DFT results

With revPBE, we obtain for C15 Co2Zr a magnetic moment per atom of 0.36 μ_B/atom.